DFT results

HSE06 with spin–orbit coupling predicts that Bi<sub>2</sub>Se<sub>2</sub>S in R-3m has a undoped Seebeck coefficient (300 K) of -92 μV/K, a undoped Seebeck coefficient (600 K) of -75 μV/K and a undoped Seebeck coefficient (900 K) of -57 μV/K.
r2SCAN with spin–orbit coupling gives electrons in CsBiO2 in C2/c a Seebeck coefficient at 300 K (doping 1e+18 per cm³) of -574 μV/K, a Seebeck coefficient at 300 K (doping 1e+19 per cm³) of -376 μV/K, a Seebeck coefficient at 300 K (doping 1e+20 per cm³) of -190 μV/K and a Seebeck coefficient at 300 K (doping 1e+21 per cm³) of -60 μV/K.
r²SCAN gives TiNbCu<sub>4</sub> in Immm a resistivity rise at 300 K of 0.37 % per K, a resistivity at 77 K of 2.6 μΩ cm, a resistivity of 8nm wire along best of three axes at 300 K of 17 μΩ cm, a current weighted mean free path at 300 K of 6.9 nm, a Drude lifetime at 300 K of 12 fs and an electronic thermal conductivity by Wiedemann Franz at 300 K of 35 W/(m K).
HSE06 with spin–orbit coupling gives holes in Cs3GeF7 in P4/mbm a Seebeck coefficient at 600 K (doping 1e+18 per cm³) of 834 μV/K, a Seebeck coefficient at 600 K (doping 1e+19 per cm³) of 635 μV/K, a Seebeck coefficient at 600 K (doping 1e+20 per cm³) of 437 μV/K and a Seebeck coefficient at 600 K (doping 1e+21 per cm³) of 236 μV/K.
r²SCAN predicts that Ca3PN in Pnma has a vibrational free energy (50 K) of 43 meV/atom, a vibrational free energy (100 K) of 40 meV/atom, a vibrational free energy (200 K) of 26 meV/atom, a vibrational free energy (298 K) of 3 meV/atom, a vibrational free energy (600 K) of -110 meV/atom and a vibrational free energy (1000 K) of -317 meV/atom.
r2SCAN and r2SCAN+rVV10 gives HgCd7Te8 in F-43m a largest Pockels coefficient of 8.56 pm/V, a largest n3r of 198 pm/V, a largest n3r over the permittivity along the field of 16.9 pm/V and a refractive index of 2.849.
r²SCAN gives Ag<sub>6</sub>PtF<sub>12</sub> in R-3 a volume of 14.9 Å³ per atom.
r²SCAN predicts that Rh<sub>2</sub>Cu<sub>3</sub>Zn<sub>3</sub> in Pmmm has a resistivity rise at 300 K of 0.36 % per K, a resistivity at 77 K of 1.2 μΩ cm, a resistivity of 8nm wire along best of three axes at 300 K of 21 μΩ cm, a current weighted mean free path at 300 K of 20 nm, a Drude lifetime at 300 K of 25 fs and an electronic thermal conductivity by Wiedemann Franz at 300 K of 110 W/(m K).
r²SCAN predicts that Tl<sub>2</sub>Ti(IO<sub>3</sub>)<sub>6</sub> in R-3 (temp. 300 K) has a frequency below which heat is carried (50%) of 26 cm-1 and a frequency below which heat is carried (90%) of 280 cm-1.
r²SCAN gives KEuSiS<sub>4</sub> in P2<sub>1</sub> (remark: may be too low, without LO-TO splitting) a highest phonon frequency of 546 cm-1.
r²SCAN gives BiScO<sub>3</sub> (bismuth scandium oxide) in R3c (remark: signs depend on the cell's orientation) an ions' part of the Pockels coefficient (r33) of 11.2 pm/V, an ions' part of the Pockels coefficient (r13) of 8.76 pm/V, an ions' part of the Pockels coefficient (r51) of 8.06 pm/V and an ions' part of the Pockels coefficient (r22) of 2.52 pm/V.
r²SCAN gives SrPdSi<sub>3</sub> in I4mm a plasma energy (a) of 5.8 eV and a plasma energy (c) of 4.0 eV.